Simulation summary

Task: estimate the rVV10 result for Lu2PbCl2 (R-3m).
Answer: density of states within about 0.2 eV of the Fermi level 0.240 states/eV per atom, shear modulus (Hill average) 13.82 GPa, Young's modulus (Hill average) 35.52 GPa, elastic constant C11 54.58 GPa, elastic constant C12 20.65 GPa and elastic constant C13 17.64 GPa

Q: What does LDA (VWN) give for V2Nb4C3 (P-3m1) (remark: doubtful)?
A: The density of states within about 0.2 eV of the Fermi level is 0.543 states/eV per atom.

Q: What does DFT-HSE06 give for ScPdNi4 (F-43m)?
A: The density of states within about 0.2 eV of the Fermi level is 0.752 states/eV per atom, the shear modulus (Hill average) is 82.69 GPa, the Young's modulus (Hill average) is 214.0 GPa, the elastic constant C11 is 273.8 GPa, the elastic constant C12 is 123.0 GPa and the elastic constant C44 is 87.96 GPa.

Q: What does DFT-PBEsol give for RhCu₂In (P4/mmm) (+1.2% [001] uniaxial strain)?
A: The density of states within about 0.2 eV of the Fermi level is 0.238 states/eV per atom, the mean Fermi velocity is 6.761 10⁵ m/s, the energy relative to the unstrained cell is 0.843 meV/atom and the uniaxial stress, positive in tension is 1.635 GPa.